| Formula | Symmetry | System | Method | Remark | Result |
|---|---|---|---|---|---|
| Cu₂Ni₂Co₃ | R3m, No. 160 | substitutional aluminum on the cobalt site (next to 9 Co and 3 Ni), 8.33% Al doping | DFT (r2SCAN) | - | a-axis length 2.479 Å; length of lattice vector c 43.27 Å; doped-site bond distance d_avg, averaged over the 12 nearest neighbours 2.491 Å; relative change in volume per atom 0.807 % |
| Ca2Ta2O7 | Fd-3m | C substituting for O (next to 4 Ca), 1 in 28 | DFT (r2SCAN) | - | total spin magnetic moment of the cell 2 Bohr magnetons |
| Sn₂ZnCdRb₄ | C2/m, No. 12 | - | optB88-vdW | doubtful: it includes the strain energy of another functional's geometry | E_f -0.27 eV/atom |
| Zn₃MgO₄ | Cmcm, No. 63 | neutral missing zinc atom (site 1 of 2), supercell size: 32 atoms | r²SCAN+D4 | - | total spin magnetic moment of the cell 2 Bohr magnetons; largest on-site spin moment 0.351 Bohr magnetons |
| RuK₂O₂F₄ | C2/m, No. 12 | substitutional nitrogen on the oxygen site, substitution level 1/8 | hybrid DFT (HSE06) | doubtful: the cell isn't fully relaxed | calculated max. energy gap near EF 2.402 eV; calculated energy gap between occupied and unoccupied states 2.402 eV; total spin magnetic moment of the cell 1 Bohr magnetons; largest on-site spin moment 0.333 Bohr magnetons |
| ZnZr₈N₄ | P1̄, No. 2 | - | DFT (r2SCAN) | - | a-axis length 3.293 Å; unit cell dimension b 8.164 Å; length of lattice vector c 8.165 Å |
| Hf2MnIr2PtAl2 | P-4m2 | - | DFT (r2SCAN) | - | a-axis length 4.380 Å; length of lattice vector c 6.381 Å; ρ 14.18 g/cm^3; mean nearest-neighbor separation 2.686 Å; Pt–neighbour distance averaged over the 8 closest atoms 2.752 Å |
| MgYPd2 | P4/mmm | (110) surface, 9.5 Å film | DFT (LDA) | - | DOS near EF (about ±0.2 eV) 0.432 states/eV per atom |
| GaMg₂Ba₂ | C2/c, No. 15 | neutral interstitial gallium, relative to the pure elements, supercell of 40 atoms | rMS-RPBEl | doubtful: it includes the strain energy of another functional's geometry | formation energy E_f 0.20 eV |
| Pd₃Mg₄ | R3̄, No. 148 | - | DFT (r2SCAN) | doubtful | DOS near EF (about ±0.4 eV) 0.369 states/eV per atom |
| Tl₂LiSbCl₆ | C2/m, No. 12 | substitutional tin on the antimony site, substitution level 1/4 | DFT-PBEsol | - | ΔE_sub -0.03 eV |
| Cd4Al6O12S | I-43m | neutral He interstitial, 46-atom cell, from the pure elements | DFT-PBEsol | - | formation energy E_f 0.35 eV |
| GaCd₂AgS₂Se₂ | Cm, No. 8 | substitutional bismuth on the selenium site (next to 3 Cd and 1 Ga), substitution level 1/8 | DFT-PBEsol | doubtful: the moment doesn't fit the electron count, so bands are partly filled on this k-mesh | total spin magnetic moment of the cell 0.693 Bohr magnetons; largest on-site spin moment 0.159 Bohr magnetons |
| Ba2V3O9 | P21 | Y substituting for V (site 1 of 3), 1 in 6 | r²SCAN+D3(BJ)-ATM | - | total spin magnetic moment of the cell 0.000 Bohr magnetons; largest on-site spin moment 0.000 Bohr magnetons |
| SnPt₃ | P6₃/mmc, No. 194 | (0001) face, 9.2 Å thin film | r²SCAN+SOC | - | electron work function 5.18 eV |
| L12-ordered CuAu₃ | - | (311) face, 4.8 Å thin film | DFT (r2SCAN) | - | surface energy per unit area 1.09 J/m2 |
| Ca2MgTe2S | Immm | - | hybrid DFT (HSE06) | - | Te–neighbour distance averaged over the 6 closest atoms 3.084 Å |
| GeSb₃Se₆ | P1, No. 1 | substitutional bismuth on the antimony site (site 2 of 3), substitution level 1/9 | HSEsol | doubtful: the cells may differ in a second way, such as a distortion that only some of them made, so their differences needn't come from the stated change | DOS near EF (about ±0.4 eV) 0.356 states/eV per atom |
| Cr₅MgTeSe₇ | R3m, No. 160 | - | DFT (r2SCAN) | - | spin polarisation near the Fermi level 98.93 %; largest on-site spin moment 3.803 Bohr magnetons; enthalpy of mixing ΔH_mix from the F4̄3m end members MgCr₅Te₈ and MgCr₅Se₈ 15.47 meV atom⁻¹ |
| VTiN | P3m1, No. 156 | (112̄0) face, 4.3 Å thin film | DFT-PBEsol | - | electron work function 3.41 eV |
| Ti₂Sn₂AuAg₃Te₈ | C2, No. 5 | - | DFT-PBEsol | - | E_f -0.17 eV/atom |
| Pb3SnS3Se | R3m | (11-20) surface, 10.4 Å film | hybrid DFT (HSE06) | doubtful: the cell's symmetry or starting geometry may have kept it from a lower structure | ionization potential (IP) 4.73 eV |
| YI₃ | - | neutral missing yttrium atom in a sheet, supercell size: 32 atoms | DFT-PBEsol | doubtful | electron work function 5.82 eV |
| Cu5Al4 | I4/mmm | (110) surface, 11.1 Å film | hybrid DFT (HSE06) | - | DOS near EF (about ±0.2 eV) 0.321 states/eV per atom |
| WMo2Ge6 | Immm | (010) surface, 16.4 Å film | optB88-vdW | - | electron work function 4.52 eV |
| NpTe | Pm-3m | (110) surface, 7.8 Å film | PET-OMat-S (machine-learned potential) | - | surface energy per unit area 0.55 J/m2 |
| YSc2Pd4Zn | R-3m | (11-20) surface, 9.1 Å film | DFT (r2SCAN) | - | DOS near EF (about ±0.2 eV) 0.594 states/eV per atom |
| NiCo₅S₈ | I4̄m2, No. 119 | neutral missing cobalt atom (6-fold site), relative to the pure elements, supercell of 28 atoms | hybrid DFT (HSE06) | doubtful: it includes the strain energy of another functional's geometry | formation energy E_f 2.70 eV |
| Ga₅Ti₂ | P4/mbm, No. 127 | (100) face, 13.6 Å thin film | hybrid DFT (HSE06) | doubtful: it includes the strain energy of another functional's geometry | surface energy per unit area 1.66 J/m2 |
| BaSr3Sn2O8 | Amm2 | - | PBEsol+D3 | - | average electron effective mass 0.35 m_e |
| TiGeO₄ | I4̄m2, No. 119 | (100) face, 9.3 Å thin film | DFT-PBEsol | - | surface energy per unit area 0.97 J/m2 |
| GaIn₄P₅ | I4̄m2, No. 119 | - | SevenNet-0 (machine-learned potential) | - | E_f -0.24 eV/atom |